Computed values

crystal, space group, case, method, remark, CBM effective mass [m_0]
Ba3Zr2S7, I4/mmm, -2.4% biaxial strain in the (001) plane, GGA-PBE, -, 0.22
Pb3Ge3WO12, R3, +2% biaxial strain in the (0001) plane, GGA-PBE, -, 2.30
AgCl2Li, #166, uniaxially strained by -2% along [0001], r2SCAN+rVV10, -, 0.40
ordered Sc0.625Al0.375N, #187, -, GGA-PBEsol, -, 0.54
demicheleite-(Cl) (BiSCl), Pnma, at 1.5 GPa, r2SCAN+D3(BJ), -, 0.75
Au8O3S, #111, "biaxial ε∥ = -0.8%, (001) plane", GGA-PBEsol, -, 0.59
ordered Ba0.5Sr0.5ZrO3, #25, "under uniaxial strain of +2.4% in the [001] direction, other dimensions fixed", DFT-LDA, -, 0.59
yttrium orthoniobate, #65, -, GGA-PBE, -, 0.86
Sn3Si3N8, Pm, -, r²SCAN, -, 0.31
As2Cs2Sn, #72, -, GGA-PBEsol, -, 0.19
Cl6NaRb2Sb, #225, at the lattice parameters of Rb2CuSbCl6, GGA-PBEsol, -, 0.52
ordered Ti0.75Zr0.25O2, #115, at the lattice parameters of Hf3ZrO8, r²SCAN, -, 0.90
InS, -, sheet, PBE+SOC, -, 0.24
ordered Cs0.5Rb0.5F, #123, -, PBE+D3, -, 0.44
ordered Al0.625In0.125Ga0.25Sb0.25As0.75, #6, uniaxially strained by +2% along [010], GGA-PBEsol, -, 0.07
Ga2LaO6Y, #123, under 3 GPa pressure, GGA-PBE, -, 0.57
ordered Ge0.5Si0.5O2, #150, "biaxial ε∥ = -2%, (0001) plane", r²SCAN, -, 0.56
InN3Sc2, #164, "biaxial ε∥ = -2%, (10-10) plane", r2SCAN+D3(BJ), doubtful, 0.55
ordered Cd0.5Mg0.5S0.5Se0.5, #156, uniaxially strained by +1% along [1-100], PBE+D4, -, 0.16
PbFBr, P4/nmm, -, WC, doubtful: it relaxed to a cell whose proportions differ from the given one's by over 8%, 0.39
SnCdO2, P4mm, -, mBJ, -, 0.42
AlInO3, #161, "biaxial ε∥ = +0.5%, (0001) plane", GGA-PBE, -, 0.27
S4SnSr2, #40, uniaxially strained by +2% along [100], r²SCAN, -, 0.47
ordered W0.25Mo0.75Te2, #25, -, r²SCAN, doubtful, 0.52